Simulation summary

| Formula | Space group | System | Method | Result |
|---|---|---|---|---|
| pyrochlore Y$_{2}$V$_{2}$O$_{7}$ | - | neutral vacancy on the oxygen sublattice, at (0.42, 0.12, 0.12), Wyckoff 48f, μ_O at the O-rich limit | r2SCAN+U | formation energy 3.20 eV |
| half-Heusler ScAuSn | F-43m | (100) surface, ending in half a plane of Au over ScSn | r²SCAN | work function 3.85 eV |